## InAlO3 (#161), (11-20) plane strained biaxially by +1%
PBEsol results
volume per atom: 10 Å³/atom